formula; symmetry; method; result
ZrNbFe4; F-43m; r²SCAN; "calculated density 7.89 g/cm^3; energy above the convex hull of competing phases 28 meV atom⁻¹; E_coh 5.22 eV per atom; electronic DOS g(E_F) 0.84 per eV per atom"
MnPo; P4/nmm, tetragonal; r²SCAN; "maximum local magnetic moment 4.31 Bohr magnetons; saturation magnetisation μ_0M_s 0.00 T; lowest energy among non-FM spin configurations, referenced to FM -292.1 meV per magnetic atom"